{"formula": "SnHgSe2", "sg": "Cm", "xc": "r²SCAN-L", "formation energy per atom [eV per atom]": -0.19}
{"formula": "WMoSSe3", "sg": "Pm", "xc": "mBJ", "directional harmonic mean hole mass ⟨1/m_h*⟩⁻¹ [m0]": 0.917}
{"formula": "monoclinic Ta₂As₂P", "sg": "Cm, No. 8", "xc": "HSE12", "N(E) within ~0.2 eV of E_F [states/eV per atom]": 0.371}
{"formula": "AuInGeSe2S2", "sg": "C2", "case": "-0.8% uniaxial strain along [100]", "xc": "PET-OMat-S (machine-learned potential)", "strain energy E_s [meV atom⁻¹]": 0.318, "axial stress under uniaxial loading (tensile positive) [GPa]": -0.525}
{"formula": "tetragonal Ga₄P₃Bi", "sg": "I4̄2m, No. 121", "xc": "PET-OMat-S (machine-learned potential)", "B_0 [GPa]": 60}
{"formula": "orthorhombic PbSiGe₂", "sg": "Pmm2, No. 25", "xc": "r2SCAN", "N(E) within ~0.2 eV of E_F [states/eV per atom]": 0.068}
{"formula": "tetragonal Pb₂HgSeTe₂", "sg": "I4/mmm, No. 139", "xc": "PBEsol", "formation energy per atom [eV per atom]": -0.24}
{"formula": "FePt6Ni", "sg": "P4/mmm", "case": "-1% biaxial strain in the (001) plane", "xc": "SCAN+rVV10", "remark": "doubtful", "degree of spin polarisation around E_F [%]": -18.68}